PBE gives monoclinic PbSi2 (space group C2/m, monoclinic) a ⟨dNN⟩ (Pb site, 4-fold coordination) of 2.767 Å. PBEsol gives monoclinic ordered PbZnS0.5Te1.5 (space group Pm, monoclinic) a ⟨dNN⟩ (Pb site, 4-fold coordination) of 3.103 Å.